Calculated properties

the reaction Ni(Me-amd)* + H* → Ni* + HMe-amd* on Ni/Si-terminated NiSi(111) (HMe-amd: N,N'-dimethylacetamidine, Me-amd: N,N'-dimethylacetamidinate) was studied in harmonic transition-state theory on r2SCAN+rVV10//rev-vdW-DF2 (remark: the same calculation in rev-vdW-DF2 missed its lab check on barriers; the saddle is only one stage's, and another may be higher; DFT didn't follow the whole path), where its lg(k_f/s⁻¹) at 200 °C, site-normalised, unit coverages equals -3.4, its lg(k_f/s⁻¹) at 300 °C, site-normalised, unit coverages equals -0.5, its lg(k_f/s⁻¹) at 400 °C, site-normalised, unit coverages equals 1.6 and its log10 of the reverse rate coefficient in s⁻¹ per surface site at 300 °C, for unit coverages of the reacting species equals 3.8. Within HSE06 on r2SCAN geometries, an amorphous multicomponent oxide with In, Ga and Zn cations in a mole ratio of 5:1:3 (defect-free) (remark: such values missed their lab check; a learned potential made the glass) is found to have a mean size of the quadrupole coupling C_Q of ⁶⁷Zn (highest of 4 quenched samples) of 22.5 MHz, a scatter (1σ) of the mean size of the quadrupole coupling C_Q of ⁶⁷Zn (over 4 quenched samples) of 1.1 MHz, a mean size of the quadrupole coupling C_Q of ⁷¹Ga (mean over 4 quenched samples) of 15.7 MHz, a mean size of the quadrupole coupling C_Q of ⁷¹Ga (lowest of 4 quenched samples) of 14.9 MHz, a mean size of the quadrupole coupling C_Q of ⁷¹Ga (highest of 4 quenched samples) of 17.5 MHz and a scatter (1σ) of the mean size of the quadrupole coupling C_Q of ⁷¹Ga (over 4 quenched samples) of 1.2 MHz. wurtzite ZnO with Mg on 50% of the cation sites, with the dopants filling whole columns along c (stress-free, Zn24Mg24O48 cell) was studied in DFT-r2SCAN (remark: not checked against measurements), where its open-circuit LA velocity along c, v_L^D equals 7.10 km s⁻¹. the Ta(NH₃)F₃ adsorbate on an ε-TaN(101̄1) slab with N termination was studied in rev-vdW-DF2, where its smallest bond length between Ta of the adsorbate and N of the surface equals 2.00 Å, its shortest bond from adsorbate Ta to surface Ta equals 2.87 Å, its smallest bond length between F of the adsorbate and Ta of the surface equals 2.08 Å, its r_max(Ta–F), adsorbate-internal bonds equals 2.13 Å, its Ta-N bond length of the adsorbed species equals 2.31 Å and its r_max(N–H), adsorbate-internal bonds equals 1.03 Å. the gas-phase dissociative electron attachment e⁻ + Co(CO)2(NO)(CNMe) → Co(CO)2(CNMe) + NO⁻ (CNMe: methyl isocyanide) was studied in B2GP-PLYP-D3(BJ)//ωB97X-D3(BJ) (remark: not checked against measurements; spin-contaminated), where its 0 K thermochemical threshold energy equals 1.88 eV. Within rev-vdW-DF2, MoO(OH)* → MoO₂* + H* on the Si-terminated Mo₃Si(110) surface (remark: this method puts whole depositions too far uphill) is found to have a reaction energy with each species adsorbed separately of -0.29 eV. Within RPBE//rev-vdW-DF2, an adlayer of acac on Si-terminated CoSi2(111) (1.49 nm² cell, acac: acetylacetonate) (remark: not checked against measurements) is found to have a mean energy of formation per adspecies at a surface density of 0.7 nm⁻², relative to CH₄(g), H₂O(g) and H₂(g) of 6.18 eV, a mean energy of formation per adspecies at a surface density of 1.3 nm⁻², relative to CH₄(g), H₂O(g) and H₂(g) of 6.23 eV, a mean energy of formation per adspecies at a surface density of 2.0 nm⁻², relative to CH₄(g), H₂O(g) and H₂(g) of 6.34 eV, a mean energy of formation per adspecies at a surface density of 2.7 nm⁻², relative to CH₄(g), H₂O(g) and H₂(g) of 6.42 eV and a mean energy of formation per adspecies at a surface density of 3.4 nm⁻², relative to CH₄(g), H₂O(g) and H₂(g) of 6.78 eV. Within r2SCAN on r2SCAN+rVV10 geometries, a Cl atom (in Cl3Hf; bonded to Hf; Cl-Hf 2.32 Å) of the adsorbed product of the step HfCl4 → HfCl3* + Cl* on pristine bixbyite-type In₂O₃(111) (coverage 0.56 per nm²) (remark: the product may have lower forms) is found to have an initial-state Bader charge of Cl (no core hole) of -0.60 e, a QTAIM charge of Cl in the presence of the core hole, including the hole's charge of 0.11 e and an adsorbate Bader electron gain in the core-hole state (overstates charge transfer) of 0.21. Ga on Si's site in alpha-quartz SiO2 (P3221) (charge 0, spin 1/2, about C1 symmetry, nucleus: Si with 4 O at 1.60 to 1.63 Å, 3.53 Å from the atom with the most spin) was studied in r2SCAN on HSE06 geometries (remark: HSE06, which gave the structure, may spread the hole too far; the isotropic part lacks core polarization), where its isotropic ²⁹Si hyperfine parameter A_iso equals 3.58 MHz and its anisotropic ²⁹Si hyperfine constant b (A∥ = a + 2b) equals -0.41 MHz. Within optB88-vdW//rev-vdW-DF2, H abstraction from adsorbed cyclo[CH₂CH₂CH₂CH₂CH] giving adsorbed cyclo[CH₂CH₂CH₂CHCH] and adsorbed H on Ru/Si-terminated CsCl-type RuSi(110) (remark: the same calculation in rev-vdW-DF2 missed its lab check) is found to have an activation barrier relative to the adsorbed reactant of 0.80 eV. HfCl4 adsorbed on a full inhibitor layer of acetic acid (bound by AcOH + OH* → C2H3O2* + H2O; 6.7 per nm²), less one molecule per cell, on amorphous HfO2 with 6.7 OH per nm² (1.19 nm² cell, gas at 10 Pa) was studied in transition-state theory on optB88-vdW//r2SCAN+rVV10 (remark: not checked against measurements; one patch of a glass that a learned potential made; with estimated vibrations), where its base-10 logarithm of the equilibrium fractional coverage of the intact adsorbate at 250 °C, without reactions equals 0.0. Within LAK on r2SCAN geometries, an O atom (bonded to 2 In and 1 Ga; 3.99 Å from the defect) at an O vacancy (charge +2; the missing O was bonded to 3 In; nearest metals In at 2.3 Å, In at 2.5 Å, In at 2.6 Å, In at 2.6 Å and Ga at 3.5 Å) in amorphous In-Ga oxide (In:Ga = 3:1) (remark: such values missed their lab check; a learned potential made the glass) is found to have a ¹⁷O quadrupolar coupling constant C_Q of 5.21 MHz. Within harmonic transition-state theory on RPBE//rev-vdW-DF2, the reaction Al(MeCp)(CH3)2* → Al(CH3)2* + (MeCp)* on Al/Sc-terminated Al3Sc(111) is found to have a log10(k_f/s⁻¹) at 200 °C of 12.5, a log10(k_f/s⁻¹) at 300 °C of 12.5, a log10(k_f/s⁻¹) at 400 °C of 12.6, a log10 of the reverse rate coefficient in s⁻¹ per surface site at 300 °C, for unit coverages of the reacting species of 3.8 and a log10 of the reactive sticking coefficient at 300 °C of -6.3. Within LC-ωPBE-D3(BJ)/SMD//B3LYP-D4, the reaction Si(CH₃)₃(NHSiH₃) + H₃PO₄ → Si(CH₃)₃(OP(O)(OH)₂) + SiH₃(NH₂) in aqueous solution (undissociated molecules at 1 mol/L in pure water, no explicit solvent) (remark: checked against only a few measurements) is found to have a Gibbs free energy change for the reaction at 25 °C of -48.3 kJ mol⁻¹. Within rev-vdW-DF2, the elementary step CHC* → CH* + C* on the Ni termination of δ-Ni₂Si(100) in the b < a < c cell setting is found to have a C–C separation in the transition state of the bond undergoing scission of 2.15 Å, an imaginary frequency of the transition state (magnitude, rigid slab) of 300 1/cm, a Bader charge on the adsorbate in the transition state (net) of -1.52 e and a zero-point energy correction to the forward activation energy of -0.06 eV. Within ωB97M-V//ωB97X-D3(BJ), gaseous CuCl(PH3) (name: chloro(phosphine)copper) is found to have a Cu(4s) character of the attached electron's orbital at the anion's equilibrium geometry of 24 %, a H(1s) character of the attached electron's orbital at the anion's equilibrium geometry of 23 %, a P(3p) character of the attached electron's orbital at the anion's equilibrium geometry of 18 %, a P(3s) character of the attached electron's orbital at the anion's equilibrium geometry of 6 %, a fraction of the relaxed anion's excess-electron orbital outside the occupied free-atom shells of 24 % and an excess-electron orbital RMS radius (optimised anion) of 3.0 Å. CHCHCHCHCHO* + O* → CHCHCCHCHO* + OH* on Cu(111) was studied in harmonic transition-state theory on rev-vdW-DF2 (remark: this method missed its lab check on barriers), where its lg(k_f/s⁻¹) at 200 °C, site-normalised, unit coverages equals 5.9, its lg(k_f/s⁻¹) at 300 °C, site-normalised, unit coverages equals 7.2, its lg(k_f/s⁻¹) at 400 °C, site-normalised, unit coverages equals 8.1 and its log10 of the reverse rate coefficient in s⁻¹ per surface site at 300 °C, for unit coverages of the reacting species equals 5.7. Within rev-vdW-DF2, the band of the Si-N stretch of NH bonded to Hf and Si (mixed with the motion of the slab's own bonds; one mode per cell) at the reacting site after the step N-H* + HfCp(NMe2)3 → N-Hf(C5H5)(NMe2)2* + HNMe2 on β-Si3N4(0001) with 6.0 NH2 and 6.0 NH per nm² (1.5 nm² cell) (remark: such values missed their lab check in r2SCAN+rVV10; the product may have lower forms) is found to have a ν̃_harm of 858 1/cm. Si on B's site in free-standing monolayer h-BN was studied in DFT-HSE06 (remark: such sites, shapes and spins missed their lab check), where its net spin polarization N_↑ − N_↓ in the -1 charge state equals 0.0 μ_B, its distance from Si to the nearest N atom, charge state q = -1 equals 1.81 Å and its Bader (QTAIM) charge of the Si atom, q = -1 equals 1.66 e. The point defect Ir_Ga in gallium monoarsenide (GaAs) was studied in r2SCAN with HSE06 band edges (remark: spin-orbit coupling matters here, and is left out; less sure for a partly filled d or f shell; a charge may not be stable), where its (+/2+) double donor level above the valence band equals 0.09 eV and its (+/2+) double donor level below the conduction band equals 1.27 eV. Within r2SCAN+rVV10, a freestanding (101)-oriented tetragonal ZrO₂ (P42/nmc) thin film with a thickness of 5 cation layers (indexed on a 3.6 × 3.6 × 5.2 Å cell, with 1 HCl taken up on each face per 45 Å² cell) (remark: not checked against measurements; sensitive to the arrangement of H) is found to have an abs. face-to-face vacuum-level offset of 0.01 eV and an ionisation energy change ΔIE from the bare film (bulk band-edge reference, two-face average) of 0.56 eV. non-crystalline In-Ga-Zn oxide with In, Ga and Zn in a 2:2:1 molar ratio was studied in DFT-r2SCAN (remark: a learned potential made the glass), where its In coordination number distribution, CN = 4 equals 4 %, its In coordination number distribution, CN = 5 equals 44 %, its In coordination number distribution, CN = 6 equals 51 % and its In coordination number distribution, CN = 7 equals 0 %. Within BEEF-vdW on rescaled rev-vdW-DF2 geometries, B_Si in TiSi₂(111) (C54 phase, Si termination, depth 4.4 Å) (axes a < b < c) (remark: the same calculation in rev-vdW-DF2 missed its lab check on pure metals; the clean surface is partly reconstructed) is found to have a formation energy of substitutional B at the Si site relative to BH₃(g) − 3/2 H₂(g) and Si(s) of 0.51 eV. Within transition-state theory on CCSD(T)//PBE0-D3(BJ), the gas-phase reaction ZnCl(NHMe) → ZnHCl + HN=CH2 (remark: not checked against measurements) is found to have a log10 k∞ (s⁻¹) at 200 °C of -7.5, a log10 k∞ (s⁻¹) at 300 °C of -3.9 and a log10 k∞ (s⁻¹) at 400 °C of -1.4. Within LAK on r2SCAN geometries, an O atom (bonded to 1 In and 3 Zn; 2.91 Å from the defect) at interstitial H (charge -1; as H on metal; nearest metals Zn at 1.7 Å, Zn at 1.8 Å, Zn at 2.5 Å, Zn at 2.6 Å and Zn at 3.0 Å) in amorphous In-Zn oxide (In:Zn = 1:3) (remark: such values missed their lab check; a learned potential made the glass; usually not the lowest form at this charge; includes a lasting rearrangement of the glass) is found to have a ¹⁷O quadrupolar coupling constant C_Q of 3.00 MHz. Se on O's site in InGaZnO4 (P2/m) (with its cations ordered, on the O site with 2 Ga + 2 Zn neighbours at a mean 2.03 Å, net spin 1 μB at charge +3 and 0 μB at charge +2, in a metastable form at charge +3) was studied in HISS + one-dimensional multiphonon theory with HSE06 coupling (remark: one charge is never the lowest (negative U); the carrier changes its orbital on the way; other routes probably dominate; such values missed their lab check badly, and real capture can be far faster), where its direct MPE electron capture cross section at room temperature (initial charge +3) equals 2.6e-24 cm². Within r2SCAN+rVV10, the 180° domain wall on the (314̄0) plane in wurtzite CdSe (an IDB* with a kink every 3½ cells, whose step moves those kinks, at +3% biaxial strain across the polar axis) (remark: not checked against measurements; small changes of the gap are unreliable) is found to have a calculated band gap E_g (of a single domain, on the supercell's k-mesh) of 0.96 eV, a calculated band gap E_g (with the walls, on the supercell's k-mesh) of 0.96 eV, a VBM shift relative to a single domain of 0.02 eV and a conduction band minimum relative to that of a single domain of 0.02 eV. Within CCSD(T)//PBE0-D3(BJ), the gas-phase reaction AlCl2(NC4H8) → AlCl2 + NC4H8 (NC4H8: pyrrolidino) (remark: not checked against measurements) is found to have a BDE at 298 K of 390.1 kJ mol⁻¹. Within rev-vdW-DF2, the surface reaction CH₂C(CH)N_ads → CH₂CN_ads + CH_ads on TaSi₂(101̄2), Si termination is found to have a C–C separation in the transition state of the bond undergoing scission of 2.00 Å, an imaginary frequency of the transition state (magnitude, rigid slab) of 257 1/cm, a Bader charge on the adsorbate in the transition state (net) of -3.39 e and a zero-point energy correction to the forward activation energy of -0.10 eV. polar orthorhombic (Pca21) ZrO₂ with Sr on 6.25% of the cation sites and compensating vacancies on 3.12% of the O sites (stress-free, one quasi-random Zr30Sr2O62 cell, single domain, axis 1 the long one and 3 along the polarization as counted from fluorite) was studied in DFT-HSE06 (remark: not checked against measurements), where its e33 equals -1.29 C m⁻², its e31 equals -1.50 C m⁻², its e32 equals -2.04 C m⁻², its e15 equals -0.51 C m⁻² and its e24 equals 0.47 C m⁻². A Zn atom (bonded to 4 O; to 5 O without the defect; 3.53 Å from the defect) at interstitial H (charge -1; as a hydroxyl; nearest metals In at 2.6 Å, Zn at 2.6 Å, In at 2.7 Å, Zn at 2.7 Å and In at 2.8 Å) in amorphous multicomponent oxide with In, Ga and Zn cations in a mole ratio of 5:1:6 was studied in HSE06 on r2SCAN geometries (remark: such values missed their lab check; a learned potential made the glass; the structure isn't a minimum in HSE06; it may ionize in a larger cell; metals trap two of the electrons, and in HSE06 such forms are almost never as stable as charge +1), where its C_Q (e²qQ/h) of ⁶⁷Zn equals -22.1 MHz. Pd2Si (P-62m) (0.2 at.% excess Si) was studied in r2SCAN + transition-state theory with r2SCAN vibrations (remark: this method missed its lab check on diffusion in compounds; a lower path may exist; the crystal distorts easily, so it may depend on the cell), where its activation energy for net-transport (non-tracer) diffusion of Si in the basal plane at 300 °C equals 2.27 eV and its activation volume of the non-tracer, net-transport diffusivity of Si within the ab plane equals 1.09 atomic volumes.